DFT results

initially unpassivated iridium (111) surface with hydrogen adsorbed to an areal density of 23.6 atoms/nm², simulation cell with a 0.76 nm² cross-section parallel to the surface / r2SCAN+rVV10 (remark: from a provisional projection) / mean ICOHP in the starting surface of the iridium–iridium back bonds that remain intact, surface Ir subsequently bonded to 2 added H -1.53 eV / mean ICOHP of the intact Ir–Ir back bonds after modification, for surface Ir bonded to 2 added H -1.39 eV